{"compound": "HfZrO4", "space_group": "P21", "system": "As on O's site, site 2a at 0.43 0.14 0.37", "method": "r2SCAN with HSE06 band edges", "remark": "further charges may be stable", "unpaired electrons (charge +3)": 0.00, "unpaired electrons (charge +1)": 0.00, "unpaired electrons (charge 0)": 1, "unpaired electrons (charge -1)": 0.00}
{"compound": "KTP-type KSnO(PO4)", "system": "Sb substituting for Sn, position 4a, x/a = 0.25, y/b = 0.75, z/c = 0.8", "method": "HSE06", "transition level above valence band (+1/-1) [eV]": 4.08, "transition level below conduction band (+1/-1) [eV]": 1.10}
{"compound": "pyrite-type MgTe2", "system": "Sb substituting for Te", "method": "r2SCAN+rVV10 with HSE06 band edges", "remark": "further charges may be stable", "unpaired electrons (charge 0)": 1, "unpaired electrons (charge -1)": 0.00}
{"compound": "alpha-Al2O3", "system": "Cu in an interstitial position next to C substituting for O", "method": "PBE0", "remark": "C_O–Cu_i(+4) may not be converged; the host may rearrange around C_O–Cu_i(+3); a level of C_O–Cu_i may be missing", "transition level above valence band (+4/+3) [eV]": 2.54}
{"compound": "Ge4SeS3", "space_group": "Pm", "system": "(001) surface, ending in S over Ge, Ge, S and S and, on the other side, ending in Se over Ge", "method": "r2SCAN+rVV10", "mean surface energy [J/m²]": 0.15, "mean tensile surface stress averaged over directions [N/m]": 0.2}
{"compound": "Ta5Al3C", "space_group": "P63/mcm", "system": "(0001) face, Ta2C-terminated, with Ta3Al3 beneath and, on the other side, Ta3Al3-terminated, with Ta2C beneath", "method": "r2SCAN", "mean surface energy [J/m²]": 2.87, "mean tensile surface stress averaged over directions [N/m]": 1.0}
{"compound": "Ce3IBr7", "space_group": "P3m1", "method": "r2SCAN+rVV10", "nearest neighbours (Ce–Br) [Å]": 2.95, "nearest neighbours (Ce–I) [Å]": 3.23}
{"compound": "CuAu-type InGaAs2", "system": "vacant In site next to Zn substituting for Ga, ordered alloy", "method": "HSE06", "remark": "Zn_Ga–v_In(0) can rearrange into a lower defect; the host may rearrange around Zn_Ga–v_In(0); the host may rearrange around Zn_Ga–v_In(-2); at or just beyond a band edge in HSE06", "transition level above valence band (0/-2) [eV]": 0.63, "transition level below conduction band (0/-2) [eV]": 0.00}
{"compound": "Sr3BN3", "space_group": "P4/mmm", "system": "N vacancy, site 1c at 0.5 0.5 0, in the growth that favours it most", "method": "r2SCAN with HSE06 band edges", "remark": "further charges may be stable", "formation energy with Fermi level at valence band top (charge +2) [eV]": -1.26, "formation energy with Fermi level at valence band top (charge +1) [eV]": -0.35, "formation energy with Fermi level at valence band top (charge 0) [eV]": 0.97}
{"compound": "BaAlNbO5", "space_group": "C2/c", "system": "H in an interstitial position", "method": "r2SCAN with HSE06 band edges", "unpaired electrons (charge +1)": 0.00, "unpaired electrons (charge 0)": 1, "unpaired electrons (charge -1)": 0.00}
{"compound": "312 MAX phase Ti3GeC2", "method": "r2SCAN", "nearest neighbours (Ti–C) [Å]": 2.09, "nearest neighbours (Ti–Ge) [Å]": 2.75}
{"compound": "defect chalcopyrite ZnGa2S4", "space_group": "I-4", "system": "Al on Zn's site, in the growth that favours it most", "method": "r2SCAN with HSE06 band edges", "formation energy with Fermi level in mid gap [eV]": -0.12}